{"formula": "AlB5N6", "sg": "P-62m", "xc": "DFT (LDA)", "remark": "doubtful: it includes the strain energy of another functional's geometry", "energy of mixing from BN and AlN in the P-6m2 structure [meV/atom]": 161.1}
{"formula": "Al5BN6", "sg": "P-62m", "xc": "optB86b-vdW", "remark": "doubtful: it includes the strain energy of another functional's geometry", "energy of mixing from BN and AlN in the P-6m2 structure [meV/atom]": 130.4}
{"formula": "AlBN2", "sg": "Amm2", "xc": "rVV10", "remark": "doubtful: the cell and its end members may not have kept one structure", "energy of mixing from BN and AlN in the P-6m2 structure [meV/atom]": 200.8}